According to r2SCAN+rVV10 with HSE06 band edges, the cubic potassium magnesium fluoride (100)/tetragonal strontium disulfide (100) interface, fit 2 has a valence offset (film less substrate) of -5.86 eV and a conduction offset (film less substrate) of 1.56 eV. According to r2SCAN+rVV10 with HSE06 band edges, the cubic sodium chloride (100)/tetragonal copper indium sulfide (101) interface, fit 2 has a valence offset (film less substrate) of -2.05 eV and a conduction offset (film less substrate) of 3.45 eV. According to r2SCAN+rVV10 with HSE06 band edges, the rhombohedral sodium bismuthate (0001)/rhombohedral antimony telluride (0001) interface has a valence offset (film less substrate) of -2.73 eV and a conduction offset (film less substrate) of -0.308 eV. According to r2SCAN+rVV10 with HSE06 band edges, the cubic cadmium selenide (110)/cubic indium arsenide (110) interface has a valence offset (film less substrate) of -0.807 eV and a conduction offset (film less substrate) of 0.293 eV. At the r2SCAN+rVV10 with HSE06 band edges level, the orthorhombic Y3GaO6(110)/monoclinic aluminum niobate (20-1) interface shows a valence offset (film less substrate) of 0.376 eV and a conduction offset (film less substrate) of 0.694 eV. At the r2SCAN+rVV10 with HSE06 band edges level, the tetragonal tellurium dioxide (101)/trirutile magnesium antimonate (001) interface, fit 3 shows a valence offset (film less substrate) of 0.0800 eV and a conduction offset (film less substrate) of 0.933 eV. At the r2SCAN+rVV10 with HSE06 band edges level, the cubic beryllium selenide (110)/orthorhombic disilicon dinitride oxide (110) interface shows a valence offset (film less substrate) of 1.39 eV and a conduction offset (film less substrate) of -1.92 eV. At the r2SCAN+rVV10 with HSE06 band edges level, Pca21 ZrO2(210) on Cmc21 Si2N2O(100), fit 3 shows a valence offset (film less substrate) of -0.766 eV and a conduction offset (film less substrate) of -1.92 eV. At the r2SCAN+rVV10 with HSE06 band edges level, the orthorhombic indium(I) bromide (010)/matlockite-type barium hydride bromide (001) interface shows a valence offset (film less substrate) of 1.53 eV and a conduction offset (film less substrate) of -1.24 eV. At the r2SCAN+rVV10 with HSE06 band edges level, the trigonal tin disulfide (0001)/monoclinic zinc metavanadate (201) interface shows a valence offset (film less substrate) of 2.00 eV and a conduction offset (film less substrate) of 0.695 eV. According to r2SCAN+rVV10 with HSE06 band edges, the hexagonal gallium nitride (11-20)/tetragonal bismuth oxyfluoride (001) interface has a valence offset (film less substrate) of 1.70 eV and a conduction offset (film less substrate) of 0.698 eV. According to r2SCAN+rVV10 with HSE06 band edges, the monoclinic boron carbide (010)/tetragonal Rb2CaH4(001) interface has a valence offset (film less substrate) of 1.62 eV and a conduction offset (film less substrate) of 0.975 eV. According to r2SCAN+rVV10 with HSE06 band edges, the B1 magnesium oxide (100)/C-type dysprosium oxide (110) interface (remark: 4f levels left out) has a valence offset (film less substrate) of -0.0318 eV and a conduction offset (film less substrate) of 1.17 eV. According to r2SCAN+rVV10 with HSE06 band edges, the orthorhombic Cu3AsS4(010)/trigonal GST(0001) interface has a valence offset (film less substrate) of -0.683 eV and a conduction offset (film less substrate) of -0.0467 eV. At the r2SCAN+rVV10 with HSE06 band edges level, the rhombohedral aluminum fluoride (01-12)/ferroelectric orthorhombic hafnium oxide (110) interface, fit 2 shows a valence offset (film less substrate) of -4.59 eV and a conduction offset (film less substrate) of 0.113 eV. At the r2SCAN+rVV10 with HSE06 band edges level, the cubic calcium sulfide (100)/tetragonal K2MgH4(001) interface shows a valence offset (film less substrate) of 0.286 eV and a conduction offset (film less substrate) of -0.922 eV.